- MgZnSSe (P-4m2), +1% biaxial strain in the (001) plane: r2SCAN0 computed energy band gap 4.23 eV
- Ga2PSb (R3m), -2.4% biaxial strain in the (0001) plane: GGA-PBEsol E_strained − E_unstrained 12.97 meV/atom, average in-plane stress (tensile positive) -3.722 GPa
- BaSi2 (P4332): HSE computed energy band gap 0.38 eV; vs experiment: BaSi2 (phase not stated): band gap 1.3 eV (approximate value)
- Ta2VFe2Co (C2/m): r²SCAN (remark: doubtful) net spin moment 0.85 μ_B/atom